First-principles data

r2SCAN+rVV10 run on NbGe₂ (#180), (112̄0)-oriented surface finished: E_surf = 1.90 J m-2